| formula | symmetry | case | method | result |
|---|---|---|---|---|
| orthorhombic Ca2Zn3Ge | Pmc2_1 | (110) slab, 7.6 Å slab | LDA | N(E) within ~0.2 eV of EF 0.592 states/eV per atom |
| rhombohedral CrTi2ZrN4 | R3m | - | r2SCAN | N(E) within ~0.2 eV of EF 0.314 states/eV per atom; spin polarisation in the vicinity of the Fermi level -12.35 %; Hill-averaged shear modulus GH 178.2 GPa; Young's modulus E in the Hill approximation 438.1 GPa; C11 505.0 GPa; C12 138.8 GPa |